Formula	System	Functional	Remark	Initial-state Mg 2p binding-energy shift from the perfect crystal (mean over 9 atoms 3.0 Å from the defect's centre) [eV]
B1 MgO	Pd_Mg, charge +2	r²SCAN	such values missed their lab check, which had only other elements; the frozen core may make Mg's shifts 10 to 20% too large	0.82